First-principles data

crystal; case; method; remark; ε∞ (mean)
monoclinic (P21/c) Hf0.5Zr0.5O2 with Mn on 6.25% of the cation sites and compensating vacancies on 3.12% of the O sites; stress-free, one quasi-random Hf15Zr15Mn2O62 cell; r²SCAN; not checked against measurements; 4.65
ZrO2 in the polar orthorhombic Pca2_1 structure with Y replacing 6.25% and Gd replacing 6.25% of the cations, charge-balanced by vacancies on 3.12% of the O sites; no applied stress, one SQS realization with cell contents Zr28Y2Gd2O62; r²SCAN; "not checked against measurements; a more distorted form of the stress-free polar phase is lower"; 4.84
(La, Ta) co-doped monoclinic ZrO2 (P21/c) with 3.12% La and 3.12% Ta on the cation sites; no applied stress, one SQS realization with cell contents Zr30LaTaO64; DFT-LDA; not checked against measurements; 5.33
monoclinic (P21/c) ZrO2 with Al on 12.5% of cation sites and F on 6.25% of anion sites; no applied stress, one SQS realization with cell contents Zr28Al4O60F4; GGA-PBEsol; not checked against measurements; 4.95
vacancy-compensated ZrO2:Al (space group P42/nmc, 12.5 at.% Al on a cation basis, 3.12% of O sites empty, dopants successively filling neighboring cation planes ⊥ b of the polar phase); no applied stress or strain, modeled with a Zr28Al4O62 cell; DFT-LDA; not checked against measurements; 5.28
t-phase ZrO2 (P42/nmc) with 3.12% Be (cation-site basis) and 1.56% compensating O vacancies (O-site basis); Zr31BeO63 SQS supercell, one configuration, matched to the polar phase's (111) plane at 0% biaxial strain, own lowest-energy orientation; r²SCAN+rVV10; not checked against measurements; 5.00
ZrO2 in the monoclinic P21/c phase with cation-site fractions of 6.25% La and 6.25% Y and a compensating O-site vacancy fraction of 3.12%; no applied stress, one SQS realization with cell contents Zr28La2Y2O62; HSE; not checked against measurements; 4.40
In,Ta-codoped polar orthorhombic ZrO2 (Pca2₁) with 3.12% In and 3.12% Ta on the cation sites; no applied stress, one SQS realization with cell contents Zr30InTaO64; r²SCAN+rVV10; not checked against measurements; 5.07